compound; symmetry; functional; remark; ΔH_f [eV per atom]
tetragonal CaLiSeF; #129; r2SCAN-L; -; -2.58
monoclinic AlSbSe4; #12; r2SCAN+rVV10; doubtful: it includes the strain energy of another functional's geometry; -0.44
rhombohedral AgCu6; #166; PBEsol; -; 0.09
rhombohedral Sb2S2Se; #166; SCAN+rVV10; -; -0.25
tetragonal V5Ir4Pd; #123; LDA; doubtful: it includes the strain energy of another functional's geometry; -0.44
trigonal RbCdBiBr6; #149; LDA; doubtful: it relaxed to a cell whose proportions differ from the given one's by over 8%; -1.28
cubic Ta3TiMn8Al4; #221; PBEsol; -; -0.31
Eu2MnH6; P-3m1; r2SCAN; doubtful: it relaxed to a cell whose proportions differ from the given one's by over 8%; -0.48